* FeSn4 (P4/mcc, No. 124): DFT (r2SCAN) (remark: doubtful) E_form 0.22 eV per atom